ordered NiGe0.25Si0.75 (Pm, monoclinic) (shear strain of +1.2% between the [001] and [100] directions) was studied in PET-OMat-S (machine-learned potential), where its elastic strain energy equals 0.675 meV/atom and its σ_shear equals 1.429 GPa.
Sn3Sr2BaO9 (P4/mmm, tetragonal) ((001) plane strained biaxially by -1.5%) was studied in rigid-ion Morse (force field), where its elastic strain energy equals 6.319 meV/atom and its average in-plane normal stress (+ tensile, − compressive) equals -5.101 GPa.
A 2D form of stannous oxide (isotropic in-plane strain of +6%) was studied in PBEsol, where its elastic strain energy equals 51.02 meV/atom and its average in-plane stress σ_2D (+ tensile, − compressive) equals 3.192 N/m.
zinc germanium dinitride (R3m, rhombohedral) ((0001) plane strained biaxially by +1.6%) was studied in PET-MAD-S 1.6 (machine-learned potential), where its elastic strain energy equals 6.761 meV/atom and its average in-plane normal stress (+ tensile, − compressive) equals 5.702 GPa.
Within PET-OMat-S (machine-learned potential), Ni9PtFeMn (Amm2, orthorhombic) (+4.5% uniaxial deformation along [100]) is found to have an elastic strain energy of 10.27 meV/atom and a uniaxial stress (tension positive) of 6.699 GPa.
SnZnCTe (I212121, orthorhombic) ((001) plane strained biaxially by -2%) was studied in PBE, where its elastic strain energy equals 7.217 meV/atom and its average in-plane normal stress (+ tensile, − compressive) equals -2.613 GPa.
Within MACE-MPA-0 (machine-learned potential), SiO2 (I4/mmm) (+0.5% biaxial strain in the (001) plane) is found to have an elastic strain energy of 0.454 meV/atom and an average in-plane normal stress (+ tensile, − compressive) of 0.812 GPa.
niobium monophosphide (I41md, tetragonal) ((110) plane strained biaxially by +0.75%) was studied in PET-MAD-S 1.6 (machine-learned potential), where its elastic strain energy equals 1.993 meV/atom and its average in-plane normal stress (+ tensile, − compressive) equals 2.700 GPa.